Simulation summary

Calculations on AlFeMgO₄ (P4₁22) with r2SCAN+U yield an electron effective mass along c of 3.8 m0.